Computed values

With PBEsol, we obtain for neutral Se_i in Co5Se8 in I-4m2 (26-atom simulation cell) (remark: doubtful: the cell isn't fully relaxed) a DOS within ~0.4 eV of EF of 0.590 states/eV per atom.

Calculations on neutral V_Zr (site 1 of 2) in Hf4Zr3N8 in C2/m (30-atom simulation cell) with r²SCAN yield a DOS within ~0.4 eV of EF of 0.159 states/eV per atom.